Compound  Space group  Case  Method  Remark  Result
wurtzite ZnO  P63mc  -1.5% biaxial strain in the (0001) plane, other dimensions held  RPBE  -  energy relative to the unstrained cell 4.603 meV/atom; mean in-plane stress, positive in tension -4.247 GPa
fluorite-type PtSn2  -  uniaxially strained by -1.5% along [111]  MACE-MPA-0 (machine-learned potential)  -  energy relative to the unstrained cell 0.771 meV/atom; uniaxial stress, positive in tension -0.687 GPa
wurtzite boron monophosphide  P6_3mc  -1% biaxial strain parallel to (0001)  PBEsol  -  energy relative to the unstrained cell 3.524 meV/atom; mean in-plane stress, positive in tension -4.925 GPa
anti-rutile dititanium nitride  -  uniaxially strained by +1.6% along [110]  CHGNet 0.3.0 (machine-learned potential)  -  energy relative to the unstrained cell 1.994 meV/atom; uniaxial stress, positive in tension 3.113 GPa
Si2CSn  Fmm2  uniaxially strained by -1% along [001]  LAK  -  energy relative to the unstrained cell 1.040 meV/atom; uniaxial stress, positive in tension -1.617 GPa
palladium  Fm-3m  biaxially strained by -3% in the (001) plane, cell otherwise fixed  GFN1-xTB (tight binding)  -  energy relative to the unstrained cell 27.04 meV/atom; mean in-plane stress, positive in tension -10.59 GPa
BaHgO2  R-3m  -1.5% biaxial strain parallel to (0001)  r2SCAN  -  energy relative to the unstrained cell 2.647 meV/atom; mean in-plane stress, positive in tension -1.009 GPa
GaAl2N3  I4/mmm  biaxially strained by -2.25% in the (100) plane, cell otherwise fixed  LDA  -  energy relative to the unstrained cell 19.44 meV/atom; mean in-plane stress, positive in tension -17.15 GPa
rutile germanium oxide  P4_2/mnm  -0.75% biaxial strain parallel to (001)  rigid-ion Morse (force field)  -  energy relative to the unstrained cell 1.700 meV/atom; mean in-plane stress, positive in tension -3.925 GPa
α-quartz silicon dioxide  P3_121  -0.5% biaxial strain parallel to (0001)  non-SCC DFTB (tight binding)  -  energy relative to the unstrained cell 0.141 meV/atom; mean in-plane stress, positive in tension -0.373 GPa
zinc-blende indium(III) phosphide  F-43m  biaxially strained by +2% in the (111) plane, cell otherwise fixed  Vashishta (force field)  -  energy relative to the unstrained cell 10.04 meV/atom; mean in-plane stress, positive in tension 3.021 GPa
alpha-titanium  P6_3/mmc  +1.6% biaxial strain parallel to (0001)  PET-MAD-S 1.6 (machine-learned potential)  -  energy relative to the unstrained cell 5.708 meV/atom; mean in-plane stress, positive in tension 3.246 GPa
2H-carborundum  P6_3mc  +1.5% [0001]/[11-20] shear strain  PET-MAD-S 1.6 (machine-learned potential)  -  energy relative to the unstrained cell 1.024 meV/atom; shear stress 2.137 GPa
TiNiSi  F-43m  uniaxially strained by +1.2% along [001]  PET-OMat-S (machine-learned potential)  -  energy relative to the unstrained cell 1.400 meV/atom; uniaxial stress, positive in tension 2.581 GPa
In2AlN3  P-3m1  +3% [0001]/[11-20] shear strain  PET-OMAD-S+D3(BJ) (machine-learned potential)  -  energy relative to the unstrained cell 3.756 meV/atom; shear stress 3.644 GPa
antifluorite disodium sulfide  -  +1% biaxial strain parallel to (001)  MACE-MPA-0+D3(BJ) (machine-learned potential)  -  energy relative to the unstrained cell 0.981 meV/atom; mean in-plane stress, positive in tension 0.691 GPa
hexagonal gallium(III) nitride  -  biaxially strained by -2.25% in the (0001) plane, cell otherwise fixed  PBEsol  -  energy relative to the unstrained cell 18.14 meV/atom; mean in-plane stress, positive in tension -11.75 GPa
Mg3ZnO4  Pm-3m  biaxially strained by -3% in the (001) plane, cell otherwise fixed  r2SCAN  -  energy relative to the unstrained cell 26.00 meV/atom; mean in-plane stress, positive in tension -15.30 GPa
WC-type tantalum mononitride  -  uniaxially strained by +3% along [0001]  PET-MAD-S 1.6 (machine-learned potential)  -  energy relative to the unstrained cell 19.28 meV/atom; uniaxial stress, positive in tension 18.63 GPa
zinc-blende gallium(III) arsenide  F-43m  biaxially strained by -4.5% in the (111) plane, cell otherwise fixed  GFN1-xTB (tight binding)  -  energy relative to the unstrained cell 46.80 meV/atom; mean in-plane stress, positive in tension -7.874 GPa
antiperovskite Sr3NSb  Pm-3m  +2.4% biaxial strain parallel to (111)  LDA  -  energy relative to the unstrained cell 11.11 meV/atom; mean in-plane stress, positive in tension 2.726 GPa
hexagonal ReB2  P63/mmc  +0.5% uniaxial strain along [0001]  PET-OMAD-S (machine-learned potential)  -  energy relative to the unstrained cell 0.603 meV/atom; uniaxial stress, positive in tension 4.176 GPa
InAlP2  P-4m2  -2.4% uniaxial strain along [100]  GFN1-xTB (tight binding)  -  energy relative to the unstrained cell 3.643 meV/atom; uniaxial stress, positive in tension -2.087 GPa
zinc telluride  F-43m  +1% biaxial strain parallel to (111)  bond-order (force field)  -  energy relative to the unstrained cell 1.632 meV/atom; mean in-plane stress, positive in tension 0.936 GPa
zinc-blende ZnSe  F-43m  +2% biaxial strain parallel to (111)  PET-OMat-S+D3(BJ) (machine-learned potential)  -  energy relative to the unstrained cell 7.076 meV/atom; mean in-plane stress, positive in tension 2.409 GPa
zinc-blende cadmium(II) telluride  F-43m  biaxially strained by +2% in the (001) plane, cell otherwise fixed  PET-MAD-S 1.6 (machine-learned potential)  -  energy relative to the unstrained cell 6.515 meV/atom; mean in-plane stress, positive in tension 1.441 GPa
w-boron nitride  -  biaxially strained by -3.6% in the (10-10) plane, cell otherwise fixed  PET-OMat-S (machine-learned potential)  -  energy relative to the unstrained cell 53.50 meV/atom; mean in-plane stress, positive in tension -43.26 GPa
CuAu-ordered GaAlAs2  P-4m2  -1.2% biaxial strain in the (110) plane  PBEsol  -  energy relative to the unstrained cell 2.341 meV/atom; mean in-plane stress, positive in tension -1.372 GPa
Ca3BN3  P4/mmm  biaxially strained by -3.6% in the (001) plane, cell otherwise fixed  PBE+rVV10L  -  energy relative to the unstrained cell 27.89 meV/atom; mean in-plane stress, positive in tension -9.203 GPa
TiSi3C4  P-4m2  +2% biaxial strain in the (001) plane, other dimensions held  PET-OMat-S (machine-learned potential)  -  energy relative to the unstrained cell 11.76 meV/atom; mean in-plane stress, positive in tension 8.079 GPa
BaCu2S2  I4/mmm  +3% biaxial strain in the (001) plane, other dimensions held  PBEsol  doubtful  energy relative to the unstrained cell 13.73 meV/atom; mean in-plane stress, positive in tension 4.505 GPa
CaF2-type nickel disilicide  -  uniaxially strained by -2.25% along [001]  PET-OMat-S (machine-learned potential)  -  energy relative to the unstrained cell 1.780 meV/atom; uniaxial stress, positive in tension -1.936 GPa